Simulation summary

ilmenite SnCdO3 (space group R-3) / r²SCAN / bulk over shear modulus 3.08 / longitudinal sound speed 5.53 km/s / transverse sound speed 2.63 km/s / mean sound speed 2.96 km/s / Debye temperature 375 K / minimum lattice thermal conductivity 1.1 W/(m K); vs observed: SnCdO3 (perovskite structure, Pnma): longitudinal speed of sound 6.33 km/s (polycrystal), transverse speed of sound 3.38 km/s (polycrystal)
Sn9Ca2Sr (space group P4/mmm) / r²SCAN / mean Bader charge (Sr) 1.28 e / mean Bader charge (Ca) 1.33 e / mean Bader charge (Sn) -0.44 e
RaSi2P2 (space group P4_2mc) / r²SCAN / formation energy -0.65 eV per atom
TiMoGa (space group I4/mmm) / r²SCAN / quadrupole coupling size (Mo) 2.25 MHz / highest NQR line (Mo) 0.669 MHz / field gradient Vzz (Ga) -3.68 ×10²¹ V/m² / field gradient's asymmetry (Ga) 0.00 / quadrupole coupling size (Ga) 15.2 MHz / highest NQR line (Ga) 7.60 MHz
ordered Mg1.5Zn3.5Au2 (space group C2/m) / r²SCAN / formation energy -0.30 eV per atom
BiInS2 (space group P3m1) / r2SCAN+rVV10 / electron mass (in the ab plane) 0.43 m_e / electron mass (along c) 1.2 m_e
GaPtZr (space group P-62c) / r²SCAN / plasma frequency 1.83 eV / rms Fermi velocity 2.45 ×10⁵ m/s / resistivity times mean free path 39.0 ×10⁻¹⁶ Ω m² / lowest plasma frequency 1.10 eV / highest plasma frequency 2.77 eV / resistivity times mean free path along best axis 18.8 ×10⁻¹⁶ Ω m²
pyrochlore Nb2Cd2O7 / r2SCAN shifted to the HSE06 gap / onset of direct absorption at 10 per μm 4.72 eV / direct absorption at 589 nm 0.00 per μm / efficiency of an ideal solar cell 0.5 μm thick by direct absorption 0.0 %
Pd2MgCa (space group P4/mmm) / r²SCAN / width of hyperbolic range 0.00 eV / mean interband ε2 from 800 to 2500 nm 23
CoFeSrSi2 (space group I-4m2) / r²SCAN / resistivity times mean free path along worst axis 25.8 ×10⁻¹⁶ Ω m² / spin polarisation of current 48 %
Ag3Ca10Sr (space group Fm-3m) / r²SCAN / field gradient Vzz (Sr) 0.00 ×10²¹ V/m² / field gradient Vzz (Ag) 1.03 ×10²¹ V/m² / field gradient's asymmetry (Ag) 0.00
HfZrRh2 (space group Cmcm) / r²SCAN / reflectance (450 nm) 41 % / reflectance (550 nm) 48 % / reflectance (633 nm) 53 % / reflectance (650 nm) 54 %